First-principles data

Task: estimate the r2SCAN result for a Ga atom (with a share of the trapped electrons; neighbours O at 1.88, 1.89 and 1.90 Å; nearest metal Ga at 2.42 Å; 3.06 Å from the defect) at an O vacancy holding one H (charge -1; as H on metal; the missing O was bonded to 3 Ga; nearest metals Ga at 1.8 Å, Ga at 2.4 Å, Ga at 2.5 Å, Ga at 2.6 Å and Zn at 3.0 Å) in amorphous Ga-Zn oxide (Ga:Zn = 2:1) (remark: a learned potential made the glass; metals trap two of the electrons, and in HSE06 such forms are almost never as stable as charge +1).
Answer: increase in s-electron count within the atomic sphere relative to the same atom without the defect 0.07

Q: What does r2SCAN give for a Zn atom (with a share of the trapped electrons; neighbours O at 1.96, 2.00 and 2.15 Å; nearest metal Zn at 2.60 Å; 1.76 Å from the defect) at an O vacancy holding one H (charge -1; as H on metal; the missing O was bonded to 1 In and 3 Zn; nearest metals Zn at 1.5 Å, Zn at 1.8 Å, In at 2.0 Å, Zn at 2.5 Å and Zn at 3.1 Å) in amorphous In-Zn oxide (In:Zn = 1:3) (remark: a learned potential made the glass; it may ionize in a larger cell; metals trap two of the electrons, and in HSE06 such forms are almost never as stable as charge +1)?
A: The increase in s-electron count within the atomic sphere relative to the same atom without the defect is 0.09.

Q: What does r2SCAN give for an In atom (with a share of the trapped electrons; neighbours O at 2.15, 2.20, 2.26, 2.37 and 2.51 Å; nearest metal Ga at 2.81 Å; 1.71 Å from the defect) at an O vacancy holding one H (charge -1; as H on metal; the missing O was bonded to 3 In and 1 Zn; nearest metals Ga at 1.7 Å, In at 1.7 Å, In at 2.5 Å, In at 2.9 Å and Zn at 3.2 Å) in amorphous In-Ga-Zn oxide (In:Ga:Zn = 4:1:1) (remark: a learned potential made the glass; metals trap two of the electrons, and in HSE06 such forms are almost never as stable as charge +1)?
A: The increase in s-electron count within the atomic sphere relative to the same atom without the defect is 0.09.

Task: estimate the r2SCAN result for an In atom (with a share of the trapped electrons; neighbours O at 2.11, 2.21, 2.23 and 2.35 Å; nearest metal Zn at 2.58 Å; 2.5 Å from the defect) at interstitial H (charge -1; as a hydroxyl; nearest metals In at 2.5 Å, In at 2.5 Å, In at 2.7 Å, Zn at 2.8 Å and Zn at 2.8 Å) in amorphous InGaZnO4 cooled from the melt at 3 K/ps (remark: a learned potential made the glass; it may ionize in a larger cell; metals trap two of the electrons, and in HSE06 such forms are almost never as stable as charge +1; includes a lasting rearrangement of the glass).
Answer: increase in s-electron count within the atomic sphere relative to the same atom without the defect 0.17